Computed values

According to PBE, Al1 Au1 Te2 [P3m1, #156] (-2.4% biaxial strain parallel to (0001)) has an electronic density of states near the Fermi level (within about 0.2 eV) of 0.283 states/eV per atom and a mean magnitude of the group velocity on the Fermi surface of 3.295 10⁵ m/s.